Computed values

Formula	Space group	Theory	Result
Ga5AlSb5As	P3m1	the study of doping limits (r2SCAN+rVV10, against HSE06's band edges)	n-type doping limit below the conduction-band bottom -0.26 eV; p-type doping limit above the valence-band top -0.90 eV
AgAu2Al3O6	Cmcm	the study of doping limits (r2SCAN, against HSE06's band edges)	n-type doping limit below the conduction-band bottom 1.15 eV; p-type doping limit above the valence-band top -1.70 eV
Rb2CaO2	Pbcn	the study of doping limits (r2SCAN, against HSE06's band edges)	n-type doping limit below the conduction-band bottom 0.68 eV
Mg2Si2AsP3	C2	the study of doping limits (r2SCAN, against HSE06's band edges)	n-type doping limit below the conduction-band bottom -0.28 eV; p-type doping limit above the valence-band top 0.31 eV; higher doping limit 0.31 eV
wurtzite gallium arsenide	P6_3mc	the study of doping limits (r2SCAN, against HSE06's band edges)	n-type doping limit below the conduction-band bottom -0.25 eV; p-type doping limit above the valence-band top -0.99 eV; lower doping limit -0.99 eV
Ge8Te7Se	R3m	the study of doping limits (r2SCAN+rVV10, against HSE06's band edges)	n-type doping limit below the conduction-band bottom 0.54 eV; p-type doping limit above the valence-band top -0.48 eV; lower doping limit -0.48 eV
CsRbP2S6	Pmmn	the study of doping limits (r2SCAN, against HSE06's band edges)	n-type doping limit below the conduction-band bottom 0.49 eV
Cd3TeSe2	Fdd2	the study of doping limits (r2SCAN+rVV10, against HSE06's band edges)	n-type doping limit below the conduction-band bottom -0.68 eV; p-type doping limit above the valence-band top -0.09 eV; lower doping limit -0.68 eV